Computed values

We ran r2SCAN+rVV10 on P-3m1 TiS2(0001) on P63mc MgTe(10-10) and found that its work of separation W_sep is 0.38 J m⁻², its shortest nearest-neighbor distance across the interface is 2.52 angstrom and its interfacial dipole shift is 0.27 eV. When I4/mmm BaO2(001) on R-3m Ba3As2O8(01-12) is calculated with r2SCAN+rVV10, the work of separation W_sep is 0.57 J m⁻², the shortest nearest-neighbor distance across the interface is 2.56 angstrom and the interfacial dipole shift is 0.30 eV. When a Pd(111) coating on BaO-ended cubic perovskite-structured BaZrO3(001) is calculated with r2SCAN+rVV10 (remark: this method failed a lab check: a work of adhesion's change between two substrates), the work of separation W_sep is 1.02 J m⁻², the work of adhesion (capped at twice the metal surface energy) is 1.02 J m⁻² and the Young contact angle θY is 117 °. We ran r2SCAN+rVV10 on Im-3m K(100) on P4/nmm BaZrN2(001) (remark: this method failed a lab check: work of separation) and found that its work of separation W_sep is 0.28 J m⁻². When TaSi2(10-10)/Cu2ZnGeS4(110) is calculated with r2SCAN+rVV10 (remark: this method failed a lab check: work of separation), the work of separation W_sep is 1.86 J m⁻². We ran r2SCAN+rVV10 on a Zn(0001) coating on fluorite-structured NiSi2(110) and found that its work of separation W_sep is 1.46 J m⁻², its work of adhesion (capped at twice the metal surface energy) is 1.15 J m⁻², its Young contact angle θY is 0 ° and its interface distance d_int is 2.45 angstrom. When a CoAl(110) coating on C-ended tungsten carbide-structured WC(0001) is calculated with r2SCAN+rVV10, the work of separation W_sep is 5.83 J m⁻², the work of adhesion (capped at twice the metal surface energy) is 5.35 J m⁻², the Young contact angle θY is 0 ° and the interface distance d_int is 1.35 angstrom. When monoclinic MoO2(100)/K2PtS2(013) is calculated with r2SCAN+rVV10 (remark: this method failed a lab check: work of separation), the work of separation W_sep is 1.06 J m⁻².